Simulation summary

## ordered Zr0.5Ti0.5I2, vanadium at the Zr position in a sheet, 1 out of 6
HISS results
conduction band minimum below the vacuum level: 3.45 eV

## RbSnCl3 in Amm2, (010) surface, 15.2 Å film
DFT-PBEsol results
remark: doubtful: the cells may differ in a second way, such as a distortion that only some of them made, so their differences needn't come from the stated change
conduction band minimum below the vacuum level: 3.08 eV

## CdMn2Br6, neutral vacant Br site in a sheet, 36-atom simulation cell
DFT-PBEsol results
conduction band minimum below the vacuum level: 4.14 eV

## InGaTe3(001) surface in P21/c, 22.1 Å thick
DFT-HSE06 results
conduction band minimum below the vacuum level: 4.10 eV